Computed values

HSE06 run on BaCuZn2 in R-3m finished: computed band-gap energy = 0.00 eV
RS-DDH run on CsRbTe in P42/mmc finished: computed band-gap energy = 3.38 eV